| Compound | Symmetry | System | Method | Result |
|---|---|---|---|---|
| Nb3GaC2 | P63/mmc | - | HSE06 | atomic volume 13.2 Å^3/atom |
| CoPdNi2 | R3m | +2.4% biaxial strain in the (0001) plane, other dimensions held | rMS-RPBEl | computed Eg 0.00 eV |
| Cu2CdGeTe4 | I-42m | +0.8% uniaxial strain along [001] | r2SCAN | atomic volume 28.7 Å^3/atom |
| In2Al2N3P | Pmm2 | on the lattice of Ga2Al2N3P | r2SCAN | computed minimum vertical band gap 0.472 eV |